First-principles data

Q: What does HSE06 hybrid DFT give for interstitial oxygen in amorphous indium zinc oxide (In:Zn = 1:1) (site-averaged) (remark: a learned potential made the glass; not checked against measurements, and a related check on crystals missed)?
A: The (2-/0) defect level above the top of the valence band is 1.41 eV.

As measured, Si (Fd-3m) has a defect level below the conduction band of 0.45 eV (for B, interstitial B, acceptor (-/0), negative-U, two-electron emission, DLTS) and a defect level below the conduction band of 0.45 eV (for B, interstitial, acceptor, (0/-), negative U).
Task: estimate the DD-r2SCAN result for interstitial B in diamond cubic Si (Fd-3m) (net spin 1 μB at charge 0 and 0 μB at charge -1) (remark: one charge is never the lowest (negative U)).
Answer: (-/0) defect level above the top of the valence band 0.81 eV and (-/0) defect level below the bottom of the conduction band 0.34 eV

Q: What does DD-RSH-CAM give for the point defect Sb_B in h-BN (P63/mmc, No. 194)?
A: The (+/2+) defect level above the top of the valence band is 1.13 eV, the (+/2+) defect level below the bottom of the conduction band is 5.60 eV, the (0/+) defect level above the top of the valence band is 1.40 eV, the (0/+) defect level below the bottom of the conduction band is 5.33 eV, the (2-/0) defect level above the top of the valence band is 5.81 eV and the (2-/0) defect level below the bottom of the conduction band is 0.92 eV.

Task: estimate the HSE06 hybrid DFT result for the point defect O_P in 3C-GaP (ground-state configuration in each charge state) (remark: not checked against measurements).
Answer: (-/0) defect level above the top of the valence band 1.48 eV, pressure coefficient of the energy separation from the VBM up to the (0/-1) level -19 meV/GPa and d[E_C − ε(0/-1)]/dP -1 meV/GPa

Q: What does HSE06 hybrid DFT give for the point defect Mo_i in HfO2 (Pca21, No. 29) (remark: a lower state may be missing; less sure for a partly filled d or f shell; an unsure finite-size correction; the host's gap may be too narrow; this method missed its lab check)?
A: The (5+/6+) defect level above the top of the valence band is 0.91 eV and the (5+/6+) defect level below the bottom of the conduction band is 5.16 eV.

Task: estimate the r2SCAN+rVV10 + SOC result for substrate-free 1L 2H-MoSe2 containing an intralayer Mo interstitial (remark: the same atoms are lower as another defect; such values missed their lab check).
Answer: (0/+) defect level above the top of the valence band 0.35 eV, (0/+) defect level below the bottom of the conduction band 1.11 eV, Fermi-level position of the +1/0 charge-state transition, with the vacuum level as zero -5.13 eV, (-/0) defect level above the top of the valence band 1.42 eV, (-/0) defect level below the bottom of the conduction band 0.04 eV and Fermi-level position of the 0/-1 charge-state transition, with the vacuum level as zero -4.06 eV

Task: estimate the r2SCAN+rVV10 + SOC result for N_O point defect in suspended monolayer SnO (remark: such values missed their lab check).
Answer: (0/+) defect level above the top of the valence band -0.05 eV, (0/+) defect level below the bottom of the conduction band 3.46 eV, Fermi-level position of the +1/0 charge-state transition, with the vacuum level as zero -5.91 eV, (-/0) defect level above the top of the valence band 1.15 eV, (-/0) defect level below the bottom of the conduction band 2.26 eV and Fermi-level position of the 0/-1 charge-state transition, with the vacuum level as zero -4.71 eV

Q: What does r2SCAN meta-GGA give for the point defect As_N in w-AlN (ground-state configuration in each charge state) (remark: not checked against measurements)?
A: The (0/+) defect level above the top of the valence band is 0.78 eV, the pressure coefficient of the energy separation from the VBM up to the (+1/0) level is 7 meV/GPa and the d[E_C − ε(+1/0)]/dP is 35 meV/GPa.

Q: What does HSE06 + a hydrogenic model with r2SCAN's band mass give for the point defect Cu_i in 1T-HfS2 (remark: a lower state may be missing; less sure for a partly filled d or f shell; this method missed its lab check)?
A: The (0/+) defect level above the top of the valence band is 1.81 eV and the (0/+) defect level below the bottom of the conduction band is 0.02 eV.

Q: What does HSE06 hybrid DFT give for the point defect V_P in zinc blende InP (F-43m, No. 216) (net spin moment: 0 μB for charge +1, 1 μB for charge 0) (remark: one charge is never the lowest (negative U))?
A: The (0/+) defect level above the top of the valence band is 1.22 eV and the (0/+) defect level below the bottom of the conduction band is 0.13 eV.

Q: What does HSE06 hybrid DFT give for F on Se's site in free-standing monolayer MoSSe (Janus 2H) (remark: such values missed their lab check)?
A: The (0/+) defect level above the top of the valence band is 0.96 eV, the (0/+) defect level below the bottom of the conduction band is 1.14 eV and the Fermi-level position of the +1/0 charge-state transition, with the vacuum level as zero is -5.11 eV.

Task: estimate the HSE06 hybrid DFT result for Pt-for-Te substitution in a freestanding 2H-phase MoTe2 monolayer (remark: the defect holds the carrier little better than the perfect sheet does; such values missed their lab check).
Answer: (2-/-) defect level above the top of the valence band 1.86 eV, (2-/-) defect level below the bottom of the conduction band -0.29 eV and Fermi-level position of the -1/-2 charge-state transition, with the vacuum level as zero -3.35 eV

Q: What does DD-RSH-CAM give for the point defect Ge_Zr in HfZrO4 (P21, No. 4) (alloy with ordered site occupancies) (remark: the carriers may be the host's own; a charge may not be stable)?
A: The (0/2+) defect level above the top of the valence band is 1.67 eV and the (0/2+) defect level below the bottom of the conduction band is 5.08 eV.

Q: What does r2SCAN+rVV10 with HSE06 band edges give for the point defect B_Ge in α-GeSe (remark: this method missed its lab check)?
A: The (-/+) defect level above the top of the valence band is 0.93 eV and the (-/+) defect level below the bottom of the conduction band is 0.43 eV.

Q: What does HSE06 hybrid DFT give for V_Pt defect in a suspended 1T-PtSe2 monolayer (remark: such values missed their lab check)?
A: The (-/0) defect level above the top of the valence band is 1.68 eV, the (-/0) defect level below the bottom of the conduction band is 0.30 eV and the Fermi-level position of the 0/-1 charge-state transition, with the vacuum level as zero is -4.45 eV.

Task: estimate the DD-PBE0 on r2SCAN geometries result for an added aluminum atom in amorphous SiO2 of low density (ground-state site in each structural model, averaged over models) (remark: not checked against measurements; the glass is a bond-switching model).
Answer: (0/+) defect level above the top of the valence band 6.98 eV